First-principles data

- Hf3TaNi12 (P4/mmm): DFT-r2SCAN interband ε2 (3 eV) 27, interband ε2 (5 eV) 8.3
- HfPdIn (P-62c, hexagonal): DFT-r2SCAN interband ε2 (0.5 eV) 36, interband ε2 (0.75 eV) 29, interband ε2 (1 eV) 29, interband ε2 (1.25 eV) 26, interband ε2 (1.5 eV) 29, interband ε2 (2 eV) 24
- SrCaAu4In2 (R-3m, rhombohedral): DFT-r2SCAN interband ε2 (0.5 eV) 67, interband ε2 (0.75 eV) 27, interband ε2 (1 eV) 16, interband ε2 (1.25 eV) 15, interband ε2 (1.5 eV) 13, interband ε2 (2 eV) 6.8
- Hf2GeSi (P2_1/m, monoclinic): DFT-r2SCAN interband ε2 (3 eV) 14, interband ε2 (5 eV) 12